First-principles data

1. InGaSe3 [C2/m, #12], two-dimensional (2D) nanosheet, 1 layer: rVV10 effective mass of electrons 0.23 m_0
2. CaMg5Se6 [C2/m]: HISS+SOC effective mass of electrons 0.34 m_0
3. KIrS2 [R-3m, #166]: r²SCAN effective mass of electrons 0.42 m_0
4. Sc6InGaN8 [C2]: r²SCAN effective mass of electrons 0.45 m_0